γ-Cu9In4: calculated and measured properties

Lattice constant a
- calculated, PBEsol: 9.047 Å
- experiment: 9.097 Å (cubic)